DFT results

Within r2SCAN, monoclinic NiGe₂ [C2/m] is found to have a shortest distance between nickel and a neighbouring atom of 2.407 Å.